First-principles data

- NaLiZnS2 (P3m1, trigonal), -0.75% (0001) biaxial strain: PBEsol direction-averaged hole mass mh (harmonic mean) 0.694 m₀, strain energy 0.738 meV per atom, mean in-plane normal stress in the tension-positive convention -0.891 GPa
- BaNa2GeSSe3 (P1, triclinic): PBEsol (remark: doubtful: it relaxed to a cell whose proportions differ from the given one's by over 8%) direction-averaged hole mass mh (harmonic mean) 0.955 m₀
- C10H4Br2N4S4 (P21/c): TM direction-averaged hole mass mh (harmonic mean) 1.206 m₀
- Ga8P7Sb (I-42m, tetragonal), +0.8% (001) biaxial strain: PBEsol direction-averaged hole mass mh (harmonic mean) 0.181 m₀, strain energy 0.973 meV per atom, mean in-plane normal stress in the tension-positive convention 1.010 GPa
- SrTaNO2 (P4mm, tetragonal): PBEsol direction-averaged hole mass mh (harmonic mean) 0.481 m₀, polycrystalline shear modulus in the Voigt-Reuss-Hill approximation 88.88 GPa, E_Hill 223.8 GPa, elastic stiffness constant C11 375.6 GPa, elastic stiffness constant C12 99.33 GPa
- LaSn2BiO6 (R-3, rhombohedral), lattice parameters set to LaSn2TaO6 values: r2SCAN direction-averaged hole mass mh (harmonic mean) 1.414 m₀
- La2Te2S (R-3m, rhombohedral), -1.5% (0001) biaxial strain: r2SCAN+D3(BJ) direction-averaged hole mass mh (harmonic mean) 0.631 m₀, strain energy 3.378 meV per atom, mean in-plane normal stress in the tension-positive convention -1.017 GPa
- orthorhombic KCNS, [100] axis strained uniaxially by +2%: SCAN (remark: doubtful) direction-averaged hole mass mh (harmonic mean) 1.512 m₀
- YCuSTe (R-3m, rhombohedral): PBEsol direction-averaged hole mass mh (harmonic mean) 0.450 m₀
- chalcopyrite silver aluminum diselenide: LDA direction-averaged hole mass mh (harmonic mean) 0.309 m₀
- C8H8Br4 (P21/c), +0.75% biaxial strain in the (001) plane: r2SCAN+D3(BJ) direction-averaged hole mass mh (harmonic mean) 1.535 m₀, strain energy 0.095 meV per atom, mean in-plane normal stress in the tension-positive convention 0.170 GPa
- InAl2As3 (Imm2, orthorhombic), [001] axis strained uniaxially by -1%: LDA direction-averaged hole mass mh (harmonic mean) 0.191 m₀, strain energy 0.494 meV per atom, axial stress under uniaxial loading (tensile positive) -0.655 GPa
- NiHgC6N6 (Fm-3m): r2SCAN direction-averaged hole mass mh (harmonic mean) 1.043 m₀, polycrystalline shear modulus in the Voigt-Reuss-Hill approximation 6.43 GPa, E_Hill 18.45 GPa, elastic stiffness constant C11 64.08 GPa, elastic stiffness constant C12 39.22 GPa
- Cd3HgSe4 (Pmm2, orthorhombic): r2SCAN direction-averaged hole mass mh (harmonic mean) 0.151 m₀, polycrystalline shear modulus in the Voigt-Reuss-Hill approximation 14.86 GPa, E_Hill 40.67 GPa, Poisson's ratio from the Hill-averaged bulk and shear moduli 0.369, speed of sound (longitudinal, polycrystalline) 3.426 km s⁻¹
- CsK2Ag3C6 (C2/m, monoclinic), lattice parameters set to RbK2Ag3C6 values: EV93 (remark: doubtful) direction-averaged hole mass mh (harmonic mean) 1.089 m₀
- CsPH (P1, triclinic): BEEF-vdW direction-averaged hole mass mh (harmonic mean) 3.069 m₀